r2SCAN meta-GGA gives K dissolved in ZrC (space group Fm3̄m, cubic) (Δμ_i ≤ 0 and vacancy E_f ≥ 0 as the only bounds on the rich limits, no limits from other compounds) (remark: this method missed its lab check; this route is in doubt) an equilibrium activation energy Q for diffusion via Zr vacancies in the Zr-rich limit, measured from its lowest-energy site of 7.52 eV and an activation energy for Zr-vacancy-mediated diffusion at equilibrium under C-rich conditions, referenced to the most stable site of 6.38 eV.

optB86b-vdW on r²SCAN geometries gives Re dissolved in ZrB₂ (space group P6/mmm, hexagonal) (Δμ_i ≤ 0 and vacancy E_f ≥ 0 as the only bounds on the rich limits, no limits from other compounds) (remark: the same calculation in r2SCAN missed its lab check; may not be converged with the cell's size; this route is in doubt) an equilibrium activation energy Q for diffusion via Zr vacancies in the Zr-rich limit, measured from its lowest-energy site of 10.49 eV and an activation energy for Zr-vacancy-mediated diffusion at equilibrium under B-rich conditions, referenced to the most stable site of 7.33 eV.